Calculated properties

When the Si–Si complex (Si$_{\mathrm{As}}$–Si$_{\mathrm{As}}$) in zinc-blende gallium monoarsenide (F-43m, no. 216) (charge -1, spin 1/2, about C2v symmetry, nucleus: Ga with 1 Si at 2.38 Å and 3 As at 2.46 to 2.48 Å, 2.38 Å from the atom with the most spin, mean of 4 alike) is calculated with DD-PBE0 on HSE06 geometries (remark: probably depends on the cell's size), the ∫(ρ↑ − ρ↓) dV over the atom's Voronoi cell is 0.001 electrons.
We ran rev-vdW-DF2//r²SCAN+rVV10 on the reaction O-H* + SnBr4 → O-SnBr3* + HBr (first ligand exchange) on a-InGaZnO$_4$ (6.9 OH/nm²) (1.16 nm² cell) (remark: not checked against measurements; one patch of a glass that a learned potential made) and found that its reactant E$_{ad}$ (negative for exothermic adsorption) is -1.45 eV and its reaction energy ΔE at the best site sampled, with reactants and products at infinite separation is -0.35 eV.
When a Na-for-Al substitution in alpha-aluminum(III) oxide (R-3c, no. 167) (net spin 2 μB at charge +2 and 3 μB at charge +1, in a metastable form at charge +1) is calculated with r2SCAN (remark: the spin is unsure; one charge would lose its carrier to a band), the ΔQ (+2/+1) is 3.53 amu^½ Å and the largest atom displacement on changing charge state, +2/+1 is 0.45 Å.
We ran rev-vdW-DF2 on r²SCAN+rVV10 geometries on one triplet O2 molecule in a-SiO_x with x = 1.75 (simulation cell: Si$_{40}$O$_{70}$) (remark: not checked against measurements; the glass is a bond-switching model; the search can miss sites where the gas takes an electron or reacts) and found that its insertion energy at the most favorable site (from the gas phase, negative when bound, median across 5 cells) is -0.27 eV.